compound, case, method, remark, result
bare Al(111), "ordered monolayer of the thiol C6H6S (R-SH → RS* + ½ H2, R = phenyl), 3.63 molecules per nm², 1 per cell", BEEF-vdW on rev-vdW-DF2 geometries, this kind of calculation missed its lab check; such changes were mostly too negative; a thicker slab binds a little more weakly, work function difference (coated minus uncoated) -0.50 eV
4H-SiC, "pair made of fluorine at the carbon position and a silicon-on-carbon antisite, 4H polytype, charge 0, spin 1/2, on the quasi-cubic site of C and the quasi-cubic site of C, about C1 symmetry, nucleus: Si with 3 C at 1.86 to 1.88 Å, with the most spin", PBEsol on HSE06 geometries, the isotropic part lacks core polarization, ²⁹Si isotropic hf coupling (Axx + Ayy + Azz)/3 -321 MHz; axial component b of the ²⁹Si hyperfine tensor (A∥ = a + 2b) -46.5 MHz
In on Si's site near the interface of pseudomorphic Si0.75Ge0.25 on Si(001), 3.4 Å into the Si0.75Ge0.25 from interface 1, HISS, one site in one model; the same calculation in HSE06 missed its lab check, thermodynamic charge-state transition energy (0/-1) from the valence band top of Si0.75Ge0.25 0.02 eV
Cl at the Σ9 (221)[1-10] symmetric tilt grain boundary in bcc W, 1.11 solute atoms per nm², GGA-PBEsol, the same calculation in r2SCAN missed its lab check, solute segregation energy from its most stable site in bulk W to the most favourable segregation site (negative for exothermic segregation) -3.09 eV
a-In–Ga–Zn–O with cation ratio In:Ga:Zn = 4:1:1, "Zn atom (bonded to 5 O; 2.55 Å from the defect) at interstitial H (charge +1; as a hydroxyl; nearest metals In at 2.5 Å, Zn at 2.5 Å, In at 2.6 Å, In at 2.8 Å and In at 3.0 Å)", LAK on r2SCAN geometries, "such values missed their lab check; a learned potential made the glass; the sign means little, as η is near 1", ⁶⁷Zn quadrupolar coupling constant C_Q 17.2 MHz
the reaction HCHO* → HCO* + H* on Ru(0001) precovered with 1.9 (MeCp) per nm², 1.59 nm² cell, rev-vdW-DF2, this method missed its lab check on clean surfaces' barriers; the clean surface's cell may differ in width, ΔETS relative to the clean surface (gas-phase reference for both) -0.03 eV
hydroxylated α-Al2O3(0001) surface with 5.1 terminal and 5.1 bridging OH groups per nm², "C atom (bonded to O and 2 C; one of 2 alike) of intact adsorbed acetylacetone (enol), coverage 0.73 per nm²", r2SCAN ΔSCF on r2SCAN+rVV10 geometries, "not checked against measurements; a bond of the surface opens; less sure, as electrons probably drifted into a level that the hole pulls down", "C 1s XPS chemical shift vs. C bonded to O and 2 C in gaseous acetylacetone, C–O 1.25 Å, C–C 1.43–1.50 Å 0.85 eV; final-state (screening) part of the C 1s shift (relative to C bonded to O and 2 C in gaseous Hacac, C-O 1.25 Å, C-C 1.43 to 1.50 Å) -1.14 eV"
α-cristobalite SiO2(101) with 4.9 single silanols per nm², "band of the Si-O stretch of OH bonded to Si (mixed with the bend of OH bonded to Si; motion of the slab's own bonds; 10 modes per cell) at the reacting site before the step O-H* + RuCpEt(CO)2 → O-Ru(C5H5)(CO)2* + C2H6, 1.6 nm² cell", GGA-PBEsol, -, mean bond distance of the stretching bonds 1.642 angstrom